Computed values

[DFT (PBEsol)] CsGeO6I (space group P312), neutral F interstitial, 27-atom cell: net magnetic moment of the simulation cell (spin only) = 1 μ_B, largest local magnetic moment (spin contribution) = 0.462 μ_B